Calculated properties

Formula; Symmetry; Functional; Remark; Result
CdMn2O4; I41/amd; HSE06; -; max. abs. magnetic moment per Mn atom (within atomic spheres) 3.35 Bohr magnetons
Er-124 (Ba2ErCu4O8); -; HSE06; 4f moments left out; max. abs. magnetic moment per Cu atom (within atomic spheres) 0.68 Bohr magnetons
Cs6NbF12; No. 148; HSE06; -; max. abs. magnetic moment per F atom (within atomic spheres) 0.15 Bohr magnetons
Mn3Cr5O16; No. 8; HSE06; -; "max. abs. magnetic moment per Mn atom (within atomic spheres) 2.68 Bohr magnetons; max. abs. magnetic moment per Cr atom (within atomic spheres) 1.83 Bohr magnetons; max. abs. magnetic moment per O atom (within atomic spheres) 0.12 Bohr magnetons"
SnVO4; No. 109; HSE06; -; max. abs. magnetic moment per V atom (within atomic spheres) 0.83 Bohr magnetons
MgFeGeO4; Imma; HSE06; -; max. abs. magnetic moment per Fe atom (within atomic spheres) 3.48 Bohr magnetons
MgZnV2O6; No. 8; HSE06; -; max. abs. magnetic moment per V atom (within atomic spheres) 0.74 Bohr magnetons
KNa2CoO4; No. 121; HSE06; -; "max. abs. magnetic moment per Co atom (within atomic spheres) 2.46 Bohr magnetons; max. abs. magnetic moment per O atom (within atomic spheres) 0.28 Bohr magnetons"
MgV4O8; Cm; HSE06; -; max. abs. magnetic moment per V atom (within atomic spheres) 1.48 Bohr magnetons
Cu3MnV4O14; No. 1; HSE06; -; "max. abs. magnetic moment per Mn atom (within atomic spheres) 4.03 Bohr magnetons; max. abs. magnetic moment per Cu atom (within atomic spheres) 0.76 Bohr magnetons"
hexagonal TcOF4; -; HSE06; -; max. abs. magnetic moment per Tc atom (within atomic spheres) 0.45 Bohr magnetons
Y7FeCl12; No. 148; HSE06; -; "max. abs. magnetic moment per Fe atom (within atomic spheres) 1.29 Bohr magnetons; max. abs. magnetic moment per Y atom (within atomic spheres) 0.12 Bohr magnetons"